Calculated properties

Compound, System, Functional, Remark, Thermodynamic charge-state transition energy (+1/-1) from the valence band top of Si0.75Ge0.25 [eV], "EC − Et (+1/-1, Si0.75Ge0.25) [eV]", Thermodynamic transition level ε(+1/-1) relative to the valence band maximum of amorphous SiO2 [eV], "Trap depth below the conduction band of amorphous SiO2, +1/-1 transition [eV]"
interstitial H near the interface of SiO2 on relaxed Si0.75Ge0.25(001), "8.6 Å into the Si0.75Ge0.25 from interface 1, bonded to 2 Si at charge +1, bonded to 1 Si at charge -1", HSE, one site in one model; its depth differs with its charge; this method missed its lab check, 0.52, 0.49, 4.68, 2.79